Calculated properties

We ran binary-encounter-Bethe (BEB) theory on Hartree-Fock orbitals with an ωB97M-V threshold on gaseous Si(nPr)(OMe)2 (name: dimethoxo(propyl)silicon) (remark: not checked against measurements) and found that its total ionization cross section at an incident electron energy of 8 eV is 0.165 Å², its total ionization cross section at an incident electron energy of 10 eV is 0.495 Å², its total ionization cross section at an incident electron energy of 12 eV is 0.792 Å², its total ionization cross section at an incident electron energy of 15 eV is 2.21 Å², its total ionization cross section at an incident electron energy of 20 eV is 6.05 Å² and its total ionization cross section at an incident electron energy of 30 eV is 12.3 Å².
We ran r²SCAN molecular dynamics on the Si primary knock-on atom (PKA) in Si3N4 (β-Si3N4 structure, bonded to 4 N, 182-atom cell at 0 K, kicked along [0.18 -0.36 0.18 -1], 49° from pointing at a bonded neighbour, on a line that passes 0.8 Å from the Si atom 4.1 Å ahead, one trajectory after a recoil of 67.5 eV) and found that its time to peak potential energy is 69.8 fs, its recoil atom displacement at peak potential energy is 3.96 Å, its minimum N–N distance reached in the cell is 1.80 Å, its N–Si distance of closest approach in the simulation cell is 1.25 Å and its minimum Si–Si distance reached in the cell is 1.45 Å.
When CH3C(CH2)CH3 adsorbed on Si-terminated Mo5Si3(110) is calculated with RPBE//rev-vdW-DF2 (remark: the same calculation in rev-vdW-DF2 missed its lab check), the surface binding energy of the adsorbate, E_b (negative if bound) is -0.46 eV and the formation energy with CH4(g) and H2(g) as reference states is 3.21 eV.
We ran BEEF-vdW on rescaled rev-vdW-DF2 geometries on a single Br-for-Si substitution 0.4 Å under the terminating Sc plane of ScSi(010) (axes c < a < b, Br relaxes off the site) (remark: the same calculation in rev-vdW-DF2 missed its lab check on pure metals) and found that its substitutional formation energy E_f (μ_Br from gaseous HBr minus 1/2 H2, μ_Si from bulk solid Si) is -1.36 eV and its energy of segregation from the corresponding site 5.4 Å deep to this site (negative if favorable) is -3.02 eV.
When the etch step (*Si)2SiCl2 + Cl(g) → (*Si)SiCl3 + *Si• (Cl• breaking the Si-Si back bond; once the site has reacted with 1 Cl2) on Cl-terminated Si(111) with one Cl per top-layer Si atom (lateral cell area of 1.15 nm²) is calculated with r²SCAN+rVV10 (remark: an adsorbed atom starts beneath the surface; includes the strain of a crowded layer; its electronic state is in doubt; other bonds change too; without the halogen atom's spin-orbit coupling), the zero-point energy correction to the reaction energy, from separated reactants to product is 0.00 eV.
We ran LAK ΔSCF on r²SCAN geometries on a Ga atom (neighbours O at 1.88, 1.88, 1.93, 1.99 and 2.02 Å; nearest metal Ga at 2.86 Å) in amorphous InGaZnO4 generated with a cooling rate of 270 K/ps (quenched sample no. 4, free of defects) (remark: not checked against measurements; a learned potential made the glass) and found that its gallium 2p core-level binding energy minus its mean value in the film without defects is 0.27 eV.
We ran r²SCAN+rVV10 on Mo_3/1T-PtSe2 (monolayer) (minimum-energy surface-parallel geometry) (remark: a lower structure may have been missed; the flat form isn't level) and found that its shortest Mo-Mo distance in the cluster is 2.07 Å, its shortest distance to a surface Se atom is 2.43 Å, its net atomic charge summed over the cluster, Bader method is 1.32 e, its m_s of the cluster (Hirshfeld, net) is 1.4 Bohr magnetons and its metal–support adhesion energy of the whole cluster, with the free cluster held in its adsorbed shape (positive if bound) is 4.69 eV.
When wurtzite ZnO with Mg on 16.7% of the cation sites ((0001) film at -2% biaxial strain, one quasi-random Zn40Mg8O48 cell) is calculated with r²SCAN+rVV10, the volume per cation is 22.96 Å^3, the c/a axial ratio is 1.669, the mean wurtzite u value is 0.3707 and the σ_∥ (mean in-plane stress, tensile positive) is -4.5 GPa.